Calculated properties

Within rVV10, monoclinic Mo$_{2}$SSe$_{2}$Te [#8] (remark: without LO-TO splitting) is found to have a highest zone-center phonon of 372 cm-1.
Within PBEsol, BaSrPdGa [R3m] (remark: without LO-TO splitting) is found to have a highest zone-center phonon of 187 cm-1.
hexagonal Y$_{3}$CoAl$_{3}$Sn$_{2}$ [#189] was studied in MACE-MPA-0 (machine-learned potential) (remark: without LO-TO splitting), where its highest zone-center phonon equals 318 cm-1.
Within PBEsol, orthorhombic Y$_{2}$IrNi [#38] (remark: without LO-TO splitting) is found to have a highest zone-center phonon of 184 cm-1.
tetragonal Nb$_{4}$Mo [#87] was studied in PBEsol (remark: without LO-TO splitting), where its highest zone-center phonon equals 226 cm-1.
GaAl3As2Sb2 [P3m1] was studied in PBEsol (remark: without LO-TO splitting), where its highest zone-center phonon equals 353 cm-1.
Within PBEsol, BeZnTe2 [Pna21] (remark: without LO-TO splitting) is found to have a highest zone-center phonon of 469 cm-1.
Within BEEF-vdW, tetragonal RhPt$_{2}$Zn$_{3}$ [#123] (remark: without LO-TO splitting) is found to have a highest zone-center phonon of 213 cm-1.
Within PET-MAD-S 1.6 (machine-learned potential), orthorhombic TiTa$_{2}$Mo [#71] (remark: without LO-TO splitting) is found to have a highest zone-center phonon of 225 cm-1.
Within PBEsol, rhombohedral Ru$_{4}$Co [#166] (remark: without LO-TO splitting) is found to have a highest zone-center phonon of 244 cm-1.
Within PET-MAD-S 1.6 (machine-learned potential), tetragonal TaNb$_{2}$Mo$_{5}$ [#139] (remark: without LO-TO splitting) is found to have a highest zone-center phonon of 234 cm-1.
monoclinic La$_{3}$NTeSe [#11] was studied in PBEsol (remark: without LO-TO splitting), where its highest zone-center phonon equals 514 cm-1.
Within SevenNet-0 (machine-learned potential), orthorhombic Ba$_{3}$Al$_{2}$Ge$_{2}$ [#71] (remark: without LO-TO splitting) is found to have a highest zone-center phonon of 290 cm-1.
Within r²SCAN, tetragonal Ba$_{6}$CaMg [#139] (remark: doubtful: it relaxed to a cell whose proportions differ from the given one's by over 8%; without LO-TO splitting) is found to have a highest zone-center phonon of 134 cm-1.
Within PET-OMat-S (machine-learned potential), cubic CrMn$_{2}$Ni [#225] (remark: without LO-TO splitting) is found to have a highest zone-center phonon of 226 cm-1.
orthorhombic ordered K$_{0.2}$Na$_{0.8}$I [#71] was studied in PBEsol (remark: without LO-TO splitting), where its highest zone-center phonon equals 158 cm-1.
MnCu2Ga [Fm-3m] was studied in SevenNet-l3i5 (machine-learned potential) (remark: without LO-TO splitting), where its highest zone-center phonon equals 174 cm-1.
tetragonal Ag$_{4}$Zn$_{3}$ [#139] was studied in r²SCAN (remark: doubtful: it relaxed to a cell whose proportions differ from the given one's by over 8%; without LO-TO splitting), where its highest zone-center phonon equals 170 cm-1.
hexagonal MgRuAs [#189] was studied in PBEsol (remark: without LO-TO splitting), where its highest zone-center phonon equals 304 cm-1.
tetragonal MgTi$_{2}$Ir$_{2}$ [#127] was studied in PBEsol (remark: without LO-TO splitting), where its highest zone-center phonon equals 332 cm-1.
Within PBEsol, monoclinic HfWS$_{4}$ [#4] (remark: without LO-TO splitting) is found to have a highest zone-center phonon of 400 cm-1.
orthorhombic ordered Hg$_{0.5}$Zn$_{0.5}$S [#31] was studied in Stillinger-Weber (force field) (remark: without LO-TO splitting), where its highest zone-center phonon equals 451 cm-1.
Within PBEsol, hexagonal LaScCu4 [P6/mmm, no. 191] (remark: without LO-TO splitting) is found to have a highest zone-center phonon of 214 cm-1.
Within PET-MAD-S 1.6 (machine-learned potential), BaSrMgAs2 [Cmc21] (remark: without LO-TO splitting) is found to have a highest zone-center phonon of 273 cm-1.